Calculated properties

r2SCAN meta-GGA predicts that Co substituting for Si at the Σ5 (310)[001] symmetric tilt grain boundary in fluorite NiSi2 (substituting for Si 1.0 Å from the boundary plane, one solute atom per 0.92 nm²) (remark: not checked against measurements) has a segregation energy from a substitutional site in bulk NiSi2 (negative if bound) of 0.40 eV. r2SCAN meta-GGA predicts that S substituting for Ni at the coincidence interface of Si-terminated NiSi2(111) with O-terminated α-quartz SiO2(0001) (substituting on the most compressed Ni site, one solute atom per 0.88 nm², matched at 7:4 surface cells, rotated by 19.1°, SiO2 strained by 2.4% and 2.4%) (remark: not checked against measurements; an idealized interface, with no sites tried inside the SiO2; the partner has distorted; may depend strongly on the coverage) has a segregation energy from a substitutional site in bulk NiSi2 (negative if bound) of -1.11 eV.